Ge1 Nb3 Si2 Zr3 (P-62m) by DFT-PBEsol -> mean density of states in a window of roughly ±0.4 eV centred on E<sub>F</sub> 0.632 states/eV per atom, Γ-point frequency of the computational cell's topmost phonon branch 384.9 1/cm
Ca1 Fe1 Ir1 P2 (I-4m2), neutral vacancy on the phosphorus sublattice, 25-atom supercell, elemental reference states by DFT-HSE06 (remark: doubtful: it includes the strain energy of another functional's geometry) -> ΔE<sub>f</sub> 3.31 eV
Cu3 Ga1 Hf2 (Fmmm), neutral gallium-on-hafnium antisite (next to 10 Cu, 2 Ga and 2 Hf), supercell of 36 atoms by BEEF-vdW -> mean density of states in a window of roughly ±0.4 eV centred on E<sub>F</sub> 0.650 states/eV per atom
Ag2 Cd1 Ge1 S2 Te2 (C2) by DFT (LDA) (remark: doubtful: it includes the strain energy of another functional's geometry) -> Ag<sub>2</sub>CdGeTe<sub>4</sub>–Ag<sub>2</sub>CdGeS<sub>4</sub> mixing energy (I-4 endmembers as reference) 38.72 meV atom⁻¹
Nb1 W2 (Fd-3m), hafnium-for-niobium substitution, sublattice concentration 1/8 by DFT-r2SCAN -> mean density of states in a window of roughly ±0.4 eV centred on E<sub>F</sub> 0.797 states/eV per atom
Cu1 Ta1 (P4/nmm), (100) facet, film 11.1 angstroms in thickness by DFT-PBEsol -> work function 4.30 eV
rhombohedral YOCl, sulfur-for-oxygen substitution, sublattice concentration 1/8 by HSE06+D3 -> computed widest band gap in the vicinity of the Fermi level 4.743 eV, computed energy separation between the highest filled and lowest empty states 4.743 eV
Al1 Ga1 P1 Sb1 (Pm) by DFT-r2SCAN -> directional harmonic mean hole mass ⟨1/m<sub>h</sub>*⟩⁻¹ 0.209 m0, shear modulus (VRH average) 40.82 GPa, VRH Young's modulus 102.0 GPa, Ga<sub>2</sub>PSb–Al<sub>2</sub>PSb mixing energy (Pmn21 endmembers as reference) 3.153 meV atom⁻¹, ν (Hill average) 0.250, empirical Vickers hardness estimate 6.163 GPa